Simulation summary

Pd2MnSn (No. 225) was studied in r²SCAN, where its average net Bader charge per Pd atom equals -0.70 e, its average net Bader charge per Mn atom equals 0.89 e and its average net Bader charge per Sn atom equals 0.50 e.

Within r2SCAN+rVV10, Cs3Cd2Br7 (No. 139) is found to have an average net Bader charge per Cs atom of 0.86 e, an average net Bader charge per Cd atom of 1.09 e and an average net Bader charge per Br atom of -0.68 e.

Within r²SCAN, Ba2PdIn2 (No. 12) is found to have an average net Bader charge per Ba atom of 1.15 e, an average net Bader charge per Pd atom of -1.10 e and an average net Bader charge per In atom of -0.60 e.

Within r²SCAN, Cu2Cr3SnS8 (No. 166) is found to have an average net Bader charge per Cu atom of 0.64 e, an average net Bader charge per Cr atom of 1.40 e, an average net Bader charge per Sn atom of 1.69 e and an average net Bader charge per S atom of -0.90 e.